* ordered Ga0.2Sc0.4Al0.4N in C2: DFT-r2SCAN (remark: doubtful) hole effective mass m_h* harmonically averaged over directions 2.878 m0
* La3RuZn2 in P4/mmm: DFT-PBEsol elastic stiffness constant C33 77.29 GPa, elastic stiffness constant C44 13.90 GPa, Hill-averaged Poisson ratio 0.390, aggregate compressional wave velocity V_P 3.292 km/s, aggregate shear-wave velocity V_S 1.398 km/s, Debye temperature from elastic constants 163.1 K
* ordered In0.25Ga0.25Al0.5Sb0.25As0.75 in Cm: OFR2 N(E) within ~0.4 eV of E_F 0.415 states/eV per atom
* AcScSO6 in P312: DFT-PBEsol theoretical energy gap 2.5 eV